Simulation summary

A surface O atom (bonded to 2 Hf, and to Hf of the adsorbate; 0.2 Å below the adsorbate-free surface's top heavy atom) beside the adsorbed product of the step O-H* + HfCl4 → O-HfCl3* + HCl on OH-terminated m-HfO2(001) (7.6 bridging OH nm⁻²) (adsorbed at an areal density of 0.95/nm²) was studied in r2SCAN+rVV10 (remark: the product may have lower forms), where its minimum O–Hf bond length equals 2.03 Å, its max. O-Hf bond distance equals 2.13 Å and its d(O–Hf_ads) equals 2.11 Å.